compound & space group & system & method & result & experimental value \\
\hline
trigonal Y₂O₂S & - & - & r2SCAN+rVV10 & calculated density 4.93 g/cc; energy relative to competing phases -111 meV per atom; cohesive energy 7.06 eV/atom & density = 4.9 g/cm³ (Tb-activated phosphor) \\
GdBiV6O18 & P1 & - & r2SCAN & ΔEf -2.52 eV/atom & - \\
Sr2BeSb2 & Ibam & - & r2SCAN+rVV10 & calculated density 4.77 g/cc; energy relative to competing phases 4 meV per atom; cohesive energy 3.59 eV/atom & - \\
Lu3Y3Ni2 & Pmc21 & interstitial H & r2SCAN & binding energy (BE) of one additional H atom 0.96 eV; volume occupied by a single inserted H atom 2.3 Å³; total magnetic moment of the cell with one extra H atom relative to the pristine cell -1.2 μB & - \\
β-Ta₂N & - & (0001) slab & r2SCAN & surface energy σ 2.82 J/m^2 & - \\
tantalum niobium carbide (TaNbC) & Pmc2₁ & - & r2SCAN & modulus of elasticity in shear 144 GPa; elastic modulus (E) 363 GPa & - \\
cobalt chromium oxide (CoCrO₃) & R3c & - & r2SCAN & cell volume per atom 9.1 Å^3/atom & - \\
manganese cobalt silicide (Mn₅Co₆Si) & Immm & (101) slab & r2SCAN & surface energy σ 2.46 J/m^2 & - \\
cesium scandium arsenide (Cs₃ScAs₂) & Ibam & - & r2SCAN & cell volume per atom 41.0 Å^3/atom & - \\
LiAgMgZn₃Al₂O₈ & P1 & - & r2SCAN & cell volume per atom 11.7 Å^3/atom & - \\
Cs2CeO3 & Cmc21 & - & derived from HSE06, and from the study of self-trapping (r2SCAN, with the carrier's self-interaction removed), with any spin-orbit correction & calculated band gap (including any spin-orbit correction) minus the self-trapped hole level depth 2.68 eV & - \\
magnesium indium tantalum oxide (Mg₂InTaO₆) & R3 & - & r2SCAN & ΔEf -2.77 eV/atom & - \\